formula  space group  system  theory  remark  mean phonon-defect scattering rate at 2 THz (force-constant perturbation only) [ns⁻¹]  mean phonon-defect scattering rate at 3 THz (force-constant perturbation only) [ns⁻¹]  mean phonon-defect scattering rate at 4 THz (force-constant perturbation only) [ns⁻¹]  mean phonon-defect scattering rate at 6 THz (force-constant perturbation only) [ns⁻¹]  mean phonon-defect scattering rate at 8 THz (force-constant perturbation only) [ns⁻¹]  mean phonon-defect scattering rate at 12 THz (force-constant perturbation only) [ns⁻¹]
3C-silicon carbide  F-43m  cadmium dopant on a silicon site (Cd_Si), defect charge +1, spin moment 3 μ_B, concentration 1·10²⁰ cm⁻³, neglecting scattering by free electrons and holes  r²SCAN + T-matrix and Boltzmann transport  this method missed its lab check on dopants that give free carriers; the defect's scattering is probably a little low; leaves out scattering by the defect's spin or reorientation  0.25  1.4  5.2  71  140  79